First-principles data

We ran DD-RSH-CAM on Bi substituting for As (Bi_As) in BaHfAs₂O₈ (#147) (1 of 6 replaced) and found that its calculated electronic gap between occupied and empty levels is 5.684 eV.
We ran TM on the (100) surface of Z-phase TaCrN (P4/nmm) (7.5 Å film) and found that its density of states within about 0.2 eV of the Fermi energy is 0.708 states/eV per atom.
We ran DFT-HSE06 on the (110) surface of intermetallic Ru₂Co₂CuAl₅ (#123) (thickness t = 4.2 Å) and found that its calculated energy gap is 0.00 eV.
When intermetallic Ca₄Zn₂Al (#166) is calculated with DFT-r2SCAN, the lattice constant a is 5.171 angstrom, the lattice parameter c is 25.38 angstrom, the density ρ is 2.697 g/cm3, the average nearest-neighbor distance is 3.147 angstrom and the shortest interatomic contact is 3.104 angstrom.